First-principles data

Q: What does HSE06 ΔSCF give for an added N atom (bonded to 3 Si at 1.77 to 2.02 Å; 0.3 Å into the amorphous SiO2 from the interface at the Si face (0001) of 4H-SiC) at a C dangling bond (backed by three Si, a C adatom over a second-layer C) with N in place of the C (charge 0; 0.3 Å into the amorphous SiO2 from the interface at the Si face (0001) of 4H-SiC) in a stack of SiO2 on the basal planes of 4H-SiC (remark: atoms' shifts narrowly missed their lab check; one small model of the interface; atoms move off their sites)?
A: The core-level N 1s binding energy (from the valence band maximum of 4H-SiC, calibrated to one measured line) is 394.30 eV.

Q: What does r²SCAN-D4//rev-vdW-DF2 give for the reaction (1/2) Yb2(C5H5)4(NH2)2(cr) → YbC10H12N(g) (molecular crystal, space group I222) (remark: the same calculation in rev-vdW-DF2 missed its lab check on differences between like compounds)?
A: The static sublimation energy (no vibrations) is 202.2 kJ/mol and the sublimation enthalpy at 298 K is 193.9 kJ/mol.